Calculated properties

With r²SCAN+rVV10, we obtain for Lu3Y2P4 (R-3m) a net magnetic moment μ of 0.0 μB per atom.
Calculations on barium titanium trisulfide (BaTiS3) (P2_1) with r²SCAN yield a net magnetic moment μ of 0.0 μB per atom.